Computed values

Calculations on the gas-phase ion-pair formation e⁻ + Mo(NtBu)(NH2)2 → Mo(NtBu)(NH2)⁺ + NH2⁻ + e⁻ with r²SCAN-D4//ωB97X-D3(BJ) (remark: not checked against measurements; a ground state's spin is unsure) yield a thermochemical threshold energy at 0 K of 9.15 eV.

With r²SCAN-D4//ωB97X-D3(BJ), we obtain for the gas-phase ion-pair formation e⁻ + ZrCpMe3 → ZrCpMe2⁺ + CH3⁻ + e⁻ (remark: not checked against measurements) a thermochemical threshold energy at 0 K of 8.89 eV.

Calculations on the gas-phase dissociative ionization e⁻ + SiCl3(OSiMe3) → SiCl2(OSiMe3) + Cl⁺ + 2 e⁻ with r²SCAN-D4//ωB97X-D3(BJ) (remark: not checked against measurements) yield a thermochemical threshold energy at 0 K of 17.73 eV.

With CCSD(T)//ωB97X-D3(BJ), we obtain for the gas-phase dissociative ionization e⁻ + MoOF2 → MoOF + F⁺ + 2 e⁻ (remark: not checked against measurements; some of this molecule's thresholds have a large triples correction) a thermochemical threshold energy at 0 K of 22.83 eV.

With ωB97M-V//ωB97X-D3(BJ), we obtain for the gas-phase DEA channel AlCl2(OH) + e⁻ → AlCl2 + OH⁻ (remark: not checked against measurements) a thermochemical threshold energy at 0 K of 3.75 eV.

With PBE0-D3(BJ)//ωB97X-D3(BJ), we obtain for the gas-phase dissociative electron attachment e⁻ + Si(nPr)Cl → Si(nPr) + Cl⁻ (remark: not checked against measurements) a thermochemical threshold energy at 0 K of 0.96 eV.

With CCSD(T)//ωB97X-D3(BJ), we obtain for the gas-phase dissociative electron attachment e⁻ + MoMe(CO)3 → MoMe(CO)2⁻ + CO (remark: not checked against measurements; a ground state's spin is unsure) a thermochemical threshold energy at 0 K of -0.13 eV.

Calculations on the gas-phase dissociative ionization e⁻ + SiCl(OMe)3 → SiCl(OMe)2⁺ + OCH3 + 2 e⁻ with ωB97M-V//ωB97X-D3(BJ) (remark: not checked against measurements) yield a thermochemical threshold energy at 0 K of 11.82 eV.

With r²SCAN-D4//ωB97X-D3(BJ), we obtain for the gas-phase ion-pair formation e⁻ + Ga(MeCp) → Ga⁺ + MeCp⁻ + e⁻ (remark: not checked against measurements) a thermochemical threshold energy at 0 K of 8.12 eV.

Calculations on the reaction CF3(g) + e⁻ → CF2⁺(g) + F⁻(g) + e⁻ with PBE0-D3(BJ)//ωB97X-D3(BJ) (remark: not checked against measurements) yield a thermochemical threshold energy at 0 K of 11.77 eV.

With PBE0-D3(BJ)//ωB97X-D3(BJ), we obtain for the gas-phase dissociative electron attachment e⁻ + SnCl3(OEt) → SnCl3 + OEt⁻ (remark: not checked against measurements) a thermochemical threshold energy at 0 K of 1.38 eV.

Calculations on the gas-phase dissociative ionization e⁻ + CuCp → Cu + Cp⁺ + 2 e⁻ with B2GP-PLYP-D3(BJ)//ωB97X-D3(BJ) (remark: not checked against measurements) yield a thermochemical threshold energy at 0 K of 10.55 eV.

Calculations on the reaction IF3(g) + e⁻ → IF2⁺(g) + F⁻(g) + e⁻ with B2GP-PLYP-D3(BJ)//ωB97X-D3(BJ) (remark: not checked against measurements) yield a thermochemical threshold energy at 0 K of 9.44 eV.

With PBE0-D3(BJ)//ωB97X-D3(BJ), we obtain for the gas-phase ion-pair formation e⁻ + Te(vinyl)Cl → Te(vinyl)⁺ + Cl⁻ + e⁻ (remark: not checked against measurements) a thermochemical threshold energy at 0 K of 7.31 eV.

Calculations on the gas-phase ion-pair formation e⁻ + TiCl2(NH2) → TiCl(NH2)⁺ + Cl⁻ + e⁻ with PBE0-D3(BJ)//ωB97X-D3(BJ) (remark: not checked against measurements) yield a thermochemical threshold energy at 0 K of 8.43 eV.

Calculations on electron ionization of gaseous WCl with loss of a neutral chlorine atom to leave W⁺ + 2e⁻ with r²SCAN-D4//ωB97X-D3(BJ) (remark: not checked against measurements; includes a large, rough spin-orbit shift) yield a thermochemical threshold energy at 0 K of 12.16 eV.

With PBE0-D3(BJ)//ωB97X-D3(BJ), we obtain for the gas-phase electron–TaF2 collision process yielding the TaF⁺ fragment ion, a neutral F atom and 2 free electrons (remark: not checked against measurements; a ground state's spin is unsure) a thermochemical threshold energy at 0 K of 14.10 eV.

Calculations on dissociative electron capture by gaseous CF3I to give CF3 + I⁻ with B2GP-PLYP-D3(BJ)//ωB97X-D3(BJ) (remark: not checked against measurements) yield a thermochemical threshold energy at 0 K of -0.75 eV.

Calculations on the gas-phase dissociative electron attachment e⁻ + Rh(CO)(PF3) → Rh(CO) + PF3⁻ with r²SCAN-D4//ωB97X-D3(BJ) (remark: not checked against measurements) yield a thermochemical threshold energy at 0 K of 2.00 eV.

Calculations on the reaction HNO3(g) + e⁻ → HONO⁺(g) + O⁻(g) + e⁻ (parent molecule: nitric acid) with CCSD(T)//ωB97X-D3(BJ) (remark: not checked against measurements) yield a thermochemical threshold energy at 0 K of 12.54 eV.

Calculations on the gas-phase electron–RuI2 collision process yielding the RuI⁺ fragment ion, a neutral I atom and 2 free electrons with B2GP-PLYP-D3(BJ)//ωB97X-D3(BJ) (remark: not checked against measurements; includes a large, rough spin-orbit shift) yield a thermochemical threshold energy at 0 K of 10.51 eV.

With ωB97M-V//ωB97X-D3(BJ), we obtain for the gas-phase dissociative ionization e⁻ + GaMe2(NH3) → GaMe2⁺ + NH3 + 2 e⁻ (remark: not checked against measurements) a thermochemical threshold energy at 0 K of 6.41 eV.

With r²SCAN-D4//ωB97X-D3(BJ), we obtain for the gas-phase dissociative ionization e⁻ + SnCl2 → SnCl + Cl⁺ + 2 e⁻ (remark: not checked against measurements) a thermochemical threshold energy at 0 K of 17.00 eV.

With PBE0-D3(BJ)//ωB97X-D3(BJ), we obtain for the gas-phase dissociative electron attachment e⁻ + SeH(NHMe) → SeH⁻ + NHMe (remark: not checked against measurements) a thermochemical threshold energy at 0 K of 0.06 eV.